Computed values

r²SCAN on r²SCAN+rVV10 geometries gives a C atom (in C6H17HfN2O; bonded to 2 H, N and C; 1.1 Å below the adsorbate-free surface's top heavy atom) of the adsorbed product of the step O-Hf(NEtMe)3* + H2O → O-Hf(NEtMe)2(OH)* + HNEtMe (earlier: Hf(NEtMe)4 binds at O-H and loses NEtMe as HNEtMe) on amorphous HfO2 bearing 6.7 OH groups per square nanometer (surface concentration Γ = 0.84 nm⁻²) (remark: one small patch, and a learned potential made the glass; the product may have lower forms) an initial-state Bader charge of C (no core hole) of 0.40 e, a Q_Bader of C (final state, incl. core-hole charge) of -0.72 e and a Bader electrons gained by the adsorbate upon core-hole creation (overestimates the charge transfer) of 0.14.
r²SCAN on r²SCAN+rVV10 geometries predicts that a C atom (in C8H21N2Sn; bonded to 3 C and Sn) of the adsorbed product of the step O-H* + Sn(tBu)(NMe2)3 → O-Sn(tBu)(NMe2)2* + HNMe2 on hydroxylated (0001) surface of wurtzite ZnO with 5.6 bridging OH groups per nm² (surface concentration Γ = 0.92 nm⁻²) (remark: the slab has an unscreened polarization field; the product may have lower forms) has an initial-state Bader charge of C (no core hole) of -0.25 e, a Q_Bader of C (final state, incl. core-hole charge) of -1.11 e and a Bader electrons gained by the adsorbate upon core-hole creation (overestimates the charge transfer) of 0.24.
r²SCAN on r²SCAN+rVV10 geometries predicts that a C atom (in C6H18N3Zr; bonded to 3 H and N; one of 6 alike) of the adsorbed product of the step N-H* + Zr(NMe2)4 → N-Zr(NMe2)3* + HNMe2 on α-cristobalite SiO2(101) surface with 4.9 NH2 groups per nm² (surface concentration Γ = 0.61 nm⁻²) (remark: one of several forms of this termination; the surface is metastable, as it has a lower form; the product may have lower forms) has an initial-state Bader charge of C (no core hole) of 0.37 e, a Q_Bader of C (final state, incl. core-hole charge) of -0.77 e, a Bader electrons gained by the adsorbate upon core-hole creation (overestimates the charge transfer) of 0.09 and a difference between the highest and lowest initial-state C 1s shifts of like atoms of 0.26 eV.
r²SCAN on r²SCAN+rVV10 geometries predicts that a C atom (bonded to H and 2 C, and to Mo of the surface; C-C 1.43 to 1.45 Å, C-surface Mo 2.20 Å; one of 2 alike) of intact adsorbed SiPh(OMe)3 on adsorbate-free Mo(110) (surface concentration Γ = 0.65 nm⁻²) has an initial-state Bader charge of C (no core hole) of -0.15 e, a Q_Bader of C (final state, incl. core-hole charge) of -1.27 e and a Bader electrons gained by the adsorbate upon core-hole creation (overestimates the charge transfer) of 0.86.
r²SCAN on r²SCAN+rVV10 geometries predicts that a C atom (in CH2O; bonded to 2 H and O, and to Si of the surface) of reacted HCHO (inserted into a surface Si-Si bond) on Si(100)-(2×1), with one Cl on each dimer atom (coverage 0.85 per nm²) (remark: other products may be lower) has an initial-state Bader charge of C (no core hole) of -0.21 e, a Q_Bader of C (final state, incl. core-hole charge) of -0.84 e and a Bader electrons gained by the adsorbate upon core-hole creation (overestimates the charge transfer) of 0.39.
r²SCAN on r²SCAN+rVV10 geometries predicts that a C atom (bonded to 2 O and C, and to O and La of the surface) of intact adsorbed acetic acid on bare hexagonal La2O3(0001) surface (surface concentration Γ = 0.83 nm⁻²) (remark: at best metastable, as a reacted form is lower; a little less sure, as it converged slowly) has a Q_Bader of C (final state, incl. core-hole charge) of 0.40 e and a Bader electrons gained by the adsorbate upon core-hole creation (overestimates the charge transfer) of 0.68.
r2SCAN gives interstitial Co (Co_i) in 4H-silicon carbide (4H polytype, charge -1, atom: C with 4 Si at 1.87 to 1.89 Å, 4.8 Å from the defect) a ground-state partial charge on carbon from Bader analysis of -2.75 e and a Δq_Bader(C) relative to the pristine bulk of -0.02 e.
r²SCAN on r²SCAN+rVV10 geometries predicts that a C atom (in C4O4W; bonded to O and W, and to 3 W of the surface; one of 2 alike) of the adsorbed product of the step W(CO)5* → W(CO)4* + CO* (earlier: W(CO)6 dissociates at its bond to CO) on adsorbate-free W(110) (surface concentration Γ = 0.88 nm⁻²) (remark: the product may have lower forms) has an initial-state Bader charge of C (no core hole) of -0.38 e, a Q_Bader of C (final state, incl. core-hole charge) of -0.83 e, a Bader electrons gained by the adsorbate upon core-hole creation (overestimates the charge transfer) of 1.06 and a difference between the highest and lowest initial-state C 1s shifts of like atoms of 0.10 eV.